Calculated properties

1. SiH2Cl2 adsorbed on Si-terminated C54-TiSi2(111) precovered with 3.9 (Cp) per nm², 1.82 nm² cell: RPBE//rev-vdW-DF2 (remark: the same calculation in rev-vdW-DF2 missed its lab check on clean surfaces; the layer has a lower arrangement that the search missed) adsorption energy (negative if bound) 0.21 eV
2. amorphous In-Ga-Zn oxide (In:Ga:Zn = 5:1:6), O atom (bonded to 2 In and 1 Ga; 3.65 Å from the defect) at interstitial H (charge -1; as a hydroxyl; nearest metals Ga at 2.4 Å, In at 2.5 Å, Ga at 2.5 Å, Zn at 2.6 Å and Zn at 2.6 Å): r2SCAN (remark: such values missed their lab check; a learned potential made the glass; it may ionize in a larger cell; metals trap two of the electrons, and in HSE06 such forms are almost never as stable as charge +1; includes a lasting rearrangement of the glass) quadrupole coupling C_Q of ¹⁷O -5.21 MHz, field-gradient asymmetry η 0.72
3. reaction Zn(C2H5)2* → Zn(C2H5)* + C2H5* on Ir(111) precovered with 2.5 Me-amd per nm², 1.61 nm² cell, Me-amd: N,N'-dimethylacetamidinate: rev-vdW-DF2 (remark: the saddle is mainly another motion than the bond's breaking) Zn-C distance in the transition state (breaking bond) 2.11 Å, magnitude of the transition state's imaginary frequency (rigid slab) 27 cm-1, net Bader charge on the adsorbate in the transition state 0.04 e, zero-point correction to the forward barrier -0.01 eV
4. first saddle point for aqueous H<sub>3</sub>PO<sub>4</sub> etching of the Si-O bond of Si(CH<sub>3</sub>)(OH)<sub>2</sub>-OSiH<sub>3</sub>, modelling a low-k organosilicate, 1 further explicit water, etchant at 1 mol/L, associative path; at this point: Si-O forms and H transfer: B3LYP-D4/C-PCM Si-O distance (bond to the leaving group) 1.786 Å, magnitude of the imaginary frequency 111 cm-1, Si-O distance (forming bond) 2.434 Å, angle between the forming bond and the bond to the leaving group 170 degrees
5. beta-silicon nitride [P6<sub>3</sub>/m], Ag interstitial, charge 0, spin 1/2, about C3h symmetry, nucleus: N with 3 Si at 1.75 to 1.77 Å and 1 Ag at 2.53 Å, 2.53 Å from the atom with the most spin, mean of 3 alike: DD-PBE0 on HSE06 geometries isotropic ¹⁴N hyperfine coupling a 14.0 MHz, axial ¹⁴N hyperfine coupling b (A∥ = a + 2b) 2.99 MHz, quadrupole coupling eQVzz/h of ¹⁴N -2.09 MHz, net spin on the atom (in its Voronoi cell) 0.062 electrons
6. amorphous Ga-Zn oxide (Ga:Zn = 2:1), Zn atom (bonded to 4 O; 3.82 Å from the defect) at interstitial H (charge -1; as H on metal; nearest metals Ga at 1.6 Å, Ga at 2.0 Å, Ga at 2.5 Å, Ga at 3.1 Å and Zn at 3.4 Å): LAK on r2SCAN geometries (remark: such values missed their lab check; a learned potential made the glass; usually not the lowest form at this charge) quadrupole coupling C_Q of ⁶⁷Zn -13.5 MHz
7. a-InGaO (In:Ga = 2:1), O atom (bonded to 2 In and 2 Ga at 1.90 to 2.22 Å), defect-free, quenched sample 4: LAK on r2SCAN geometries (remark: such values missed their lab check; a learned potential made the glass) quadrupole coupling C_Q of ¹⁷O 1.40 MHz
8. B-site Co substitutional in a freestanding hexagonal BN sheet: HSE06 (remark: such sites, shapes and spins missed their lab check) distance from the Co atom to its nearest neighbour, N (charge +1) 1.77 Å, Bader charge of the Co atom (charge +1) 1.28 e, net spin moment (charge 0) 0.0 μB, distance from the Co atom to its nearest neighbour, N (charge 0) 1.75 Å, Bader charge of the Co atom (charge 0) 1.13 e, net spin moment (charge -1) 3 μB
9. 4H-silicon carbide, substitutional P impurity at the C site neighboring a substitutional P impurity at the Si site, 4H polytype, charge +1, spin 1/2, on the hexagonal site of C and the quasi-cubic site of Si, about Cs symmetry, nucleus: Si with 4 C at 1.88 to 1.89 Å, 2.77 Å from the atom with the most spin, mean of 2 alike: DD-PBE0 on HSE06 geometries (remark: this charge is never the stable one) net spin on the atom (in its Voronoi cell) 0.044 electrons
10. the reaction PH* → H* + P* on Al/Cu-terminated θ-CuAl2(101): rev-vdW-DF2 (remark: not checked against measurements) reaction energy (each species adsorbed separately) -0.30 eV
11. Ta-O bond breaking by F⁻(aq) in Ta<sub>2</sub>O<sub>5</sub> modeled as a TaO(OH)<sub>2</sub>-OTaO(OH)<sub>2</sub> cluster, 2 further explicit waters, etchant at 1 mol/L, a path on which the metal first binds the new group: r2SCAN-D4/SMD//B3LYP-D4 (remark: this method missed its lab check; the change with temperature is unreliable; rough, as its top isn't a saddle; the metal has fewer neighbors than in many solids, so may react far more easily than its film; the metal may hold too few waters; ωB97M-V's barriers on metals are below measured ones; forms with a further bridge, which can be much lower, were left out) log10 of the Eyring rate per bond in s⁻¹ (80 °C, 1 mol/L of etchant) 7.1
12. HfSiO4 [I41/amd], N on O's site next to N on O's site, charge -1, spin 1/2, about C1 symmetry, nucleus: N with 1 Si at 1.70 Å and 2 Hf at 2.14 to 2.24 Å, part of the defect and with the most spin: HSE06 (remark: this charge is never the stable one) isotropic ¹⁴N hyperfine coupling a 22.1 MHz, axial ¹⁴N hyperfine coupling b (A∥ = a + 2b) 34.8 MHz, quadrupole coupling eQVzz/h of ¹⁴N 5.35 MHz, field-gradient asymmetry η 0.28, net spin on the atom (in its Voronoi cell) 0.760 electrons, net s spin on the atom (in its PAW sphere) 0.017 electrons